Compound & Space group & Theory & Electron effective mass m* [m_0] \\
\hline
B6P2AsSb3 & P3m1 & HISS+SOC & 0.35 \\